First-principles data

We ran DFT (LDA) on Sn₃Cu₂Ni (P6₃/mmc, No. 194) and found that its shear modulus is 50 GPa and its Young's modulus is 130 GPa. When Sr₃BaGe₂(100) surface (P2₁/m, No. 11) is calculated with DFT-r2SCAN, the surface energy is 0.55 J/m2. We ran DFT-r2SCAN on the (10-11) surface of MgIr2 (P63/mmc) and found that its surface energy is 1.93 J/m2. When NiTiB₃ (Cmcm, No. 63) is calculated with DFT-r2SCAN, the shear modulus is 186 GPa and the Young's modulus is 450 GPa.